cubic CoSi2(111)/monoclinic Ta2O5(110) Schottky contact / r2SCAN+rVV10 with HSE06 band edges (remark: this method failed a lab check: a barrier's change between two metals on one substrate) / Ec − EF at the interface: 1.18 eV / EF − Ev at the interface: 3.51 eV
TiO2(001) (anatase structure) covered by Rh(111) / r2SCAN+rVV10 (remark: this method failed a lab check: a work of adhesion's change between two substrates) / interfacial work of separation: 1.54 J/m² / work of adhesion Wad (at most 2γ_metal): 1.54 J/m² / Young contact angle θY: 115 °
cubic GeTe(100)/cubic CrN(100) heterointerface / r2SCAN+rVV10 with HSE06 band edges / barrier height for holes going from GeTe to CrN: 0.66 eV / barrier height for electrons going from CrN to GeTe: -0.68 eV
Zn0.8125Mg0.1875Se/CdS on GaAs(001) / HSE06 + spin-orbit coupling / barrier height for electrons going from Zn0.8125Mg0.1875Se to CdS: -0.887 eV / barrier height for holes going from Zn0.8125Mg0.1875Se to CdS: 0.440 eV / theoretical band gap Eg of Zn0.8125Mg0.1875Se: 2.490 eV / theoretical band gap Eg of CdS: 2.043 eV
tetragonal Cu2ZnSiTe4(001)/cubic CaSe(100) heterointerface / r2SCAN+rVV10 with HSE06 band edges / barrier height for holes going from Cu2ZnSiTe4 to CaSe: 1.09 eV / barrier height for electrons going from CaSe to Cu2ZnSiTe4: -0.88 eV
Ge(111) covered by NbCrN / r2SCAN / energy per unit interface area: 0.17 J/m²
cubic SrN2O6(100)/cubic CdO(100) heterointerface / r2SCAN+rVV10 with HSE06 band edges / barrier height for holes going from SrN2O6 to CdO: -3.74 eV / barrier height for electrons going from CdO to SrN2O6: 1.16 eV
GaN(0001) covered by CaAg / r2SCAN with HSE06 band edges (remark: this method failed its lab check) / Ec − EF at the interface: 0.98 eV / EF − Ev at the interface: 2.18 eV
Pt on 6H-SiC(0001) / r2SCAN / energy per unit interface area: -0.73 J/m²
LaOBr(001) (matlockite type) covered by In(101) / r2SCAN+rVV10 (remark: this method failed a lab check: a work of adhesion's change between two substrates) / interfacial work of separation: 0.27 J/m² / work of adhesion Wad (at most 2γ_metal): 0.27 J/m² / Young contact angle θY: 118 °
cubic Fe(110) on hexagonal MoSe2(0001) / r2SCAN+rVV10 (remark: this method failed a lab check: work of separation) / interfacial work of separation: 1.35 J/m²
cubic PrHg(111) on trigonal PtS2(0001) / r2SCAN+rVV10 / closest atomic contact across the interface: 2.64 Å / interface dipole: -2.75 eV
β-(InxGa1−x)2O3 (x = 0.125)/β-Ga2O3 interface grown on β-Ga2O3(−201) / a dielectric-dependent hybrid + spin-orbit coupling (remark: this method failed a lab check: barrier for holes) / barrier height for holes going from β-In0.25Ga1.75O3 to β-Ga2O3: 0.145 eV
monoclinic XeF4(10-2)/TiO2(112) (I4_1/amd) heterointerface / r2SCAN+rVV10 with HSE06 band edges / barrier height for holes going from XeF4 to TiO2: -0.52 eV / barrier height for electrons going from TiO2 to XeF4: 0.53 eV
hexagonal AuSn(10-11) on cubic SrSe(100) / r2SCAN+rVV10 / closest atomic contact across the interface: 2.70 Å / interface dipole: 1.29 eV
GaN(000-1) covered by NiB / r2SCAN with HSE06 band edges (remark: this method failed its lab check) / Ec − EF at the interface: 0.64 eV / EF − Ev at the interface: 2.52 eV
amorphous SiO2/largely crystalline HfO2 with an oxide layer whose cations are 75% Li and 25% Ca / r2SCAN with HSE06's opening (remark: a learned potential made the glass) / theoretical electronic band gap of the slab model: 4.848 eV
cubic TaN(100) on monoclinic HgCdO2(010) / r2SCAN+rVV10 / closest atomic contact across the interface: 1.74 Å / interface dipole: -1.13 eV
tetragonal Pt2Si(101)/monoclinic V2O5(001) Schottky contact / r2SCAN+rVV10 with HSE06 band edges (remark: this method failed a lab check: a barrier's change between two metals on one substrate) / Ec − EF at the interface: 0.33 eV / EF − Ev at the interface: 2.50 eV
cubic AlP(100)/orthorhombic Ag2O3(010) heterointerface / r2SCAN+rVV10 with HSE06 band edges / barrier height for holes going from AlP to Ag2O3: 1.01 eV / barrier height for electrons going from Ag2O3 to AlP: 1.58 eV
B-ended NbB2(0001) (aluminium diboride type) covered by Mg(0001) / r2SCAN+rVV10 / interfacial work of separation: 3.15 J/m² / work of adhesion Wad (at most 2γ_metal): 1.33 J/m² / Young contact angle θY: 0 ° / separation between the metal and substrate slabs: 1.73 Å
ZrS3 on SnS / r2SCAN+rVV10 / adhesion energy: 16.94 meV/Å^2 / separation between the two sheets: 3.389 Å / interface dipole: 0.085 eV
3C-SiC(100) covered by ZrIr2 / r2SCAN with HSE06 band edges (remark: this method failed its lab check) / Ec − EF at the interface: 0.85 eV / EF − Ev at the interface: 1.37 eV
a-Al2O3 covered by W3Sr / r2SCAN with HSE06 band edges (remark: a learned potential made the glass; doubtful) / EF − Ev at the interface: 4.957 eV